Computed values

* amorphous WO3 slab with a surface OH density of 4.1 per nm², modeling the native oxide on tungsten, reaction Ru(EtCp)2 → Ru(EtCp)* + EtCp* (Ru(EtCp)2 = bis(ethylcyclopentadienyl)ruthenium), 1.46 nm² cell: r2SCAN+rVV10 (remark: one patch of a glass that a learned potential made; the saddle covers only part of the step) dTS(Ru–O) of the bond formed in the reaction 1.96 Å, dTS(C–W) of the bond formed in the reaction 2.44 Å, Ru-C interatomic distance at the TS geometry (min. of 5 bonds broken in the reaction) 3.26 Å, longest ruthenium–carbon distance in the transition state among the 5 such bonds broken in the reaction 4.43 Å, lower limit on the imaginary-mode wavenumber at the TS 83 cm^-1